Computed values

crystal; symmetry; system; method; result
IrRhNi2; I-4m2; -; HISS+SOC; "average DOS within approximately ±0.2 eV of the Fermi level 0.631 states/eV per atom; mean carrier speed at the Fermi energy 4.262 10⁵ m/s"
LaBiTe; Pnma; (100) facet, slab thickness = 4.0 Å; HSE06; calculated energy band gap 0.00 eV
Fe3Ni4; Immm; (001) facet, slab thickness = 8.7 Å; PBEsol; "average DOS within approximately ±0.2 eV of the Fermi level 0.907 states/eV per atom; degree of spin polarisation around E_F -60.50 %; maximum local spin moment 2.647 μ_B"
MgPd4Sb; C2/m; v_Pd[0] (next to 3 Mg, 7 Pd and 2 Sb), calculated in a cell of 36 atoms; PBEsol; average DOS within approximately ±0.4 eV of the Fermi level 0.391 states/eV per atom